DFT results

A C atom (in C12H29HfO4; bonded to H, O and 2 C; C-O 1.46 Å, C-C 1.51 to 1.52 Å) of reacted Hf(OiPr)4 (turned into C12H29HfO4 (with H from the slab, on O)) on (101)-oriented α-cristobalite SiO2 with a single-silanol surface concentration of 4.9 × 10¹⁴ cm⁻² (adsorbate coverage of 0.61 per nm²) was studied in r2SCAN on r2SCAN+rVV10 geometries (remark: other products may be lower), where its ground-state Bader charge of C equals 0.48 e, its q_Bader(C) with the core hole (hole charge included) equals -0.58 e and its change in adsorbate Bader electron population from the ground state to the core-hole state (overestimates electron transfer) equals 0.07.